[r2SCAN] K₂Pd(NO₃)₄ (space group No. 14): r²SCAN energy gap without spin-orbit interaction = 2.43 eV
[r2SCAN] K₃SiSe₃ (space group No. 12): r²SCAN energy gap without spin-orbit interaction = 3.26 eV
[r2SCAN] Ca₃SbAs (space group No. 59): r²SCAN energy gap without spin-orbit interaction = 1.04 eV
[r2SCAN] Rb₄CuAuP₂ (space group No. 12): r²SCAN energy gap without spin-orbit interaction = 1.19 eV
[r2SCAN] Rb₂KRhF₆ (space group No. 225): r²SCAN energy gap without spin-orbit interaction = 2.82 eV
[r2SCAN] AgIrI4 (space group C2/m): r²SCAN energy gap without spin-orbit interaction = 0.51 eV
[r2SCAN] KCdAs (space group P4/nmm): r²SCAN energy gap without spin-orbit interaction = 0.70 eV
[r2SCAN] C₁₄H₇NaO₈ (space group No. 2): r²SCAN energy gap without spin-orbit interaction = 2.09 eV
[r2SCAN] PbGa₂Sb₂O₇ (space group No. 155): r²SCAN energy gap without spin-orbit interaction = 3.08 eV
[r2SCAN] BaTi(AsO₄)₂ (space group No. 147): r²SCAN energy gap without spin-orbit interaction = 3.30 eV
[r2SCAN] KSr₂ScCl₈ (space group No. 10): r²SCAN energy gap without spin-orbit interaction = 4.11 eV
[r2SCAN] Mg₃Ti₂O₇ (space group No. 36): r²SCAN energy gap without spin-orbit interaction = 3.35 eV
[r2SCAN] CuSbOS (space group No. 129): r²SCAN energy gap without spin-orbit interaction = 0.48 eV
[r2SCAN] Cs₂Pb(SO₄)₂ (space group No. 166): r²SCAN energy gap without spin-orbit interaction = 4.91 eV
[r2SCAN] C₃₆H₂₈N₂NiO₂ (space group No. 2): r²SCAN energy gap without spin-orbit interaction = 1.72 eV
[r2SCAN] KGaAs₂O₇ (space group No. 2): r²SCAN energy gap without spin-orbit interaction = 3.83 eV
[r2SCAN] Ti₂NiPdSn₂ (space group No. 6): r²SCAN energy gap without spin-orbit interaction = 0.34 eV
[r2SCAN] Rb₂K₂O(NO₂)₂ (space group No. 71): r²SCAN energy gap without spin-orbit interaction = 0.14 eV
[r2SCAN] In₂ZrBr₆ (space group No. 128): r²SCAN energy gap without spin-orbit interaction = 2.36 eV
[r2SCAN] gallium monophosphide (space group No. 136): r²SCAN energy gap without spin-orbit interaction = 1.43 eV [experiment: GaP (phase not stated): band gap = 2.34 eV (77 K, indirect)]
[r2SCAN] Ra₂LaNbO₆ (space group No. 12): r²SCAN energy gap without spin-orbit interaction = 3.51 eV
[r2SCAN] sodium zinc orthosilicate (space group No. 33): r²SCAN energy gap without spin-orbit interaction = 3.84 eV
[r2SCAN] tetragonal double perovskite Sr₂CdWO₆: r²SCAN energy gap without spin-orbit interaction = 3.57 eV
[r2SCAN] Cd₂PbSiAs₄ (space group No. 82): r²SCAN energy gap without spin-orbit interaction = 0.12 eV
[r2SCAN] lithium lanthanum orthosilicate (space group No. 14): r²SCAN energy gap without spin-orbit interaction = 5.17 eV
[r2SCAN] C8H15Cl3N2O4 (space group P21): r²SCAN energy gap without spin-orbit interaction = 4.54 eV
[r2SCAN] LiGaSeS (space group Cc): r²SCAN energy gap without spin-orbit interaction = 3.09 eV
[r2SCAN] Sr₃Lu(BO₃)₃ (space group No. 148): r²SCAN energy gap without spin-orbit interaction = 5.47 eV
[r2SCAN] Ca₄Te₃I₂ (space group No. 12): r²SCAN energy gap without spin-orbit interaction = 2.42 eV
[r2SCAN] SrBeGeO₄ (space group No. 82): r²SCAN energy gap without spin-orbit interaction = 5.09 eV
[r2SCAN] Zn₂TeF₈ (space group No. 12): r²SCAN energy gap without spin-orbit interaction = 2.91 eV
[r2SCAN] NaAl(SeO₄)₂ (space group No. 12): r²SCAN energy gap without spin-orbit interaction = 4.02 eV